* Mg2Ti2Se5 (C2/m): r2SCAN+rVV10 density 4.81 g/cm^3, decomposition energy (negative if stable) 35 meV/atom, atomisation energy per atom 4.38 eV atom⁻¹, D(E_F) 0.15 per eV per atom
* ZrBe2C2 (P-3m1): r2SCAN meta-GGA net magnetization 0.00 μ_B/atom
* ScCrCAs (P63mc): r2SCAN meta-GGA shear modulus 76.5 GPa, Young's modulus 192 GPa
* FeRu2B (P-6m2): r2SCAN meta-GGA formation enthalpy 0.00 eV atom⁻¹
* Ba2Ir2S5 (P-1): r2SCAN meta-GGA formation enthalpy -1.27 eV atom⁻¹
* Ti2RuO7 (P21/c): r2SCAN+rVV10 largest atomic magnetic moment 0.78 Bohr magnetons, J_s 0.00 T, energy of the lowest non-ferromagnetic order relative to the ferromagnetic state -33 meV per magnetic atom
* Li3SrGaSe4 (Pca21): r2SCAN meta-GGA density 3.72 g/cm^3, atomisation energy per atom 3.56 eV atom⁻¹
* alpha-nickel(II) orthosilicate: r2SCAN+U density 4.89 g/cm^3, decomposition energy (negative if stable) -8 meV/atom [experiment: density = 4.917 g/cm³ (olivine, X-ray density)]
* Si3B22C4 (Cm): HSE06 hybrid DFT computed direct gap E_g^dir 2.86 eV
* Ti8VMo3Al4 (Pmm2): r2SCAN meta-GGA largest atomic magnetic moment 1.96 Bohr magnetons, J_s 0.00 T, absolute DOS spin polarization at E_F 0.00 %, energy of the lowest non-ferromagnetic order relative to the ferromagnetic state -21 meV per magnetic atom
* arsenic (P-3m1): r2SCAN with spin-orbit coupling signed inversion gap at the r2SCAN level (positive if normal, negative if inverted) 0.39 eV
* Cs2Hg(TeO3)2 (C2/m): r2SCAN meta-GGA net magnetization 0.00 μ_B/atom
* TiSi (Pnma), no spin: r2SCAN meta-GGA density 4.28 g/cm^3, atomisation energy per atom 5.31 eV atom⁻¹, D(E_F) 0.536 per eV per atom [experiment: TiSi (orthorhombic, Pnma): density = 4.32 g/cm³ (theoretical density)]
* GeSb2Po2Se2 (R-3m): r2SCAN+D4 (remark: without spin-orbit coupling) computed band gap E_g 0.00 eV
* Cu2Au4O3 (C2): r2SCAN meta-GGA (remark: the magnetic order is undecided) largest atomic magnetic moment 0.92 Bohr magnetons, J_s 0.00 T, absolute DOS spin polarization at E_F 0.00 %, energy of the lowest non-ferromagnetic order relative to the ferromagnetic state -35 meV per magnetic atom
* GeNb2O7 (I4/mcm): r2SCAN+rVV10 volume per atom 13.0 Å^3/atom